Simulation summary

1. Sn2Ge6S4TeSe3 (Cm): DFT (LDA) (remark: doubtful: it includes the strain energy of another functional's geometry) energy of mixing ΔE_mix (reference states: SnGe3S2Se2 and SnGe3S2Te2, both in space group R3m) 5.821 meV per atom